| Formula | Case | Theory | Remark | C_Q(¹⁷O) [MHz] |
|---|---|---|---|---|
| amorphous InGaZnO4 | O atom (bonded to 2 In, 1 Ga and 1 Zn; 3.70 Å from the defect) at interstitial H (charge -1; as H on metal; nearest metals Zn at 1.7 Å, Zn at 1.8 Å, In at 2.2 Å, Zn at 2.5 Å and In at 3.2 Å) | HSE06 on r²SCAN geometries | such values missed their lab check; a learned potential made the glass; usually not the lowest form at this charge | -2.80 |